DFT results

Q: What does PET-OMAD-S (machine-learned potential) give for Ge4Si7C (space group Pm)?
A: The frequency of the lowest Γ-point optical mode (negative values denote imaginary frequencies) is 63.48 1/cm.

Q: What does PET-OMat-S (machine-learned potential) give for Ti3CoBi (space group P21/m)?
A: The frequency of the lowest Γ-point optical mode (negative values denote imaginary frequencies) is 64.78 1/cm.

Task: estimate the MACE-MPA-0 (machine-learned potential) result for Co2PtPd8 (space group C2/m, monoclinic).
Answer: frequency of the lowest Γ-point optical mode (negative values denote imaginary frequencies) 88.60 1/cm

Q: What does LDA give for Mn2GeIn (space group P4/mmm)?
A: The frequency of the lowest Γ-point optical mode (negative values denote imaginary frequencies) is 104.3 1/cm.

Task: estimate the PBEsol result for VCrB4 (space group Pmma).
Answer: frequency of the lowest Γ-point optical mode (negative values denote imaginary frequencies) 157.0 1/cm

Q: What does LDA give for strontium superoxide (space group P2/m, monoclinic)?
A: The frequency of the lowest Γ-point optical mode (negative values denote imaginary frequencies) is 30.57 1/cm.

Task: estimate the PBEsol result for Ti2CoRuGe2 (space group Pmc21, orthorhombic).
Answer: frequency of the lowest Γ-point optical mode (negative values denote imaginary frequencies) 50.48 1/cm

Q: What does PBEsol give for Ta8Ru3Mg (space group P4/mmm, tetragonal)?
A: The frequency of the lowest Γ-point optical mode (negative values denote imaginary frequencies) is 44.52 1/cm.

Q: What does MACE-MPA-0 (machine-learned potential) give for Lu2TiNbO7 (space group Cmcm, orthorhombic)?
A: The frequency of the lowest Γ-point optical mode (negative values denote imaginary frequencies) is -282.1 1/cm.

Task: estimate the HISS result for Nb6FeSb2 (space group P-62m, hexagonal).
Answer: frequency of the lowest Γ-point optical mode (negative values denote imaginary frequencies) 76.49 1/cm

Task: estimate the MACE-MPA-0 (machine-learned potential) result for CaIn2GeO6 (space group R-3, rhombohedral).
Answer: frequency of the lowest Γ-point optical mode (negative values denote imaginary frequencies) 114.4 1/cm

Q: What does PET-OMat-S (machine-learned potential) give for Cd2Zn4S5Se (space group P3m1)?
A: The frequency of the lowest Γ-point optical mode (negative values denote imaginary frequencies) is 29.48 1/cm.

Q: What does EAM (force field) give for Fe3Co3Pt2Ni2 (space group P4mm) (remark: doubtful: it relaxed to a cell whose proportions differ from the given one's by over 8%)?
A: The frequency of the lowest Γ-point optical mode (negative values denote imaginary frequencies) is 65.77 1/cm.

Q: What does PET-OMat-S (machine-learned potential) give for SrFeSn3 (space group I4mm, tetragonal)?
A: The frequency of the lowest Γ-point optical mode (negative values denote imaginary frequencies) is 59.85 1/cm.

Q: What does PBEsol give for Fe2CoPtNi2 (space group P4mm)?
A: The frequency of the lowest Γ-point optical mode (negative values denote imaginary frequencies) is 79.22 1/cm.

Task: estimate the PET-MAD-S 1.6+D3(BJ) (machine-learned potential) result for CsRbAu2SSe (space group Amm2, orthorhombic).
Answer: frequency of the lowest Γ-point optical mode (negative values denote imaginary frequencies) 30.03 1/cm

Task: estimate the PBEsol result for Sr2HfIrO6 (space group C2/m, monoclinic).
Answer: frequency of the lowest Γ-point optical mode (negative values denote imaginary frequencies) 50.73 1/cm

Q: What does Stillinger-Weber (force field) give for Hg2Zn3Se3Te2 (space group R3m, rhombohedral)?
A: The frequency of the lowest Γ-point optical mode (negative values denote imaginary frequencies) is 26.79 1/cm.

Q: What does MACE-MPA-0 (machine-learned potential) give for In3GaN3Sb (space group Amm2, orthorhombic)?
A: The frequency of the lowest Γ-point optical mode (negative values denote imaginary frequencies) is 52.82 1/cm.

Task: estimate the PET-OMat-S (machine-learned potential) result for Rb2KAg3Sb2 (space group R-3m, rhombohedral).
Answer: frequency of the lowest Γ-point optical mode (negative values denote imaginary frequencies) 34.72 1/cm

Q: What does rigid-ion Morse (force field) give for Sc2MnTiO6 (space group R3, rhombohedral)?
A: The frequency of the lowest Γ-point optical mode (negative values denote imaginary frequencies) is 166.5 1/cm.

Task: estimate the PBEsol result for Ti4IrRh3As4 (space group P-43m, cubic).
Answer: frequency of the lowest Γ-point optical mode (negative values denote imaginary frequencies) 121.3 1/cm and refractive index difference ne − no 0.000

Q: What does SevenNet-l3i5 (machine-learned potential) give for Pt2AgCu3Al2 (space group R3m, rhombohedral)?
A: The frequency of the lowest Γ-point optical mode (negative values denote imaginary frequencies) is 44.39 1/cm.

Q: What does r²SCAN give for Nb5In3 (space group Cmmm, orthorhombic)?
A: The frequency of the lowest Γ-point optical mode (negative values denote imaginary frequencies) is 107.2 1/cm.